Calculated properties

* ClF₃ (space group Pnma): r2SCAN density 2.58 g/cm³, energy above competing phases -59 meV/atom, cohesive energy 1.65 eV/atom [measured: density = 2.53 g/cm³ (solid, 153 K)]
* CuIrO2 (space group Cm): r2SCAN density 10.89 g/cm³, energy above competing phases 69 meV/atom, cohesive energy 4.85 eV/atom, states at Fermi level 0.47 per eV per atom
* LiNiO₂ (space group P2₁/c): r2SCAN+U density 4.84 g/cm³, energy above competing phases 4 meV/atom [measured: LiNiO2 (R-3m): density = 4.8 g/cm³]
* Mg₂NBr (space group R3̄m): r2SCAN density 3.88 g/cm³, energy above competing phases 78 meV/atom, cohesive energy 3.53 eV/atom
* YAl3Se6 (space group P1): r2SCAN+rVV10 density 4.12 g/cm³, energy above competing phases 15 meV/atom, cohesive energy 4.46 eV/atom
* Mn2Al13 (space group P-1): r2SCAN density 3.27 g/cm³, energy above competing phases 62 meV/atom, cohesive energy 3.61 eV/atom, states at Fermi level 0.37 per eV per atom
* Zr₂SiSe₆ (space group P2₁/c): r2SCAN+rVV10 density 4.88 g/cm³, energy above competing phases 5 meV/atom
* WO3 (space group R3c): r2SCAN+rVV10 density 7.47 g/cm³, cohesive energy 6.56 eV/atom [measured: WO3 (P21/c): density = 7.16 g/cm³ (specific gravity), cohesive energy = 2439.8 kJ/mol (enthalpy of atomisation at 298.15 K)]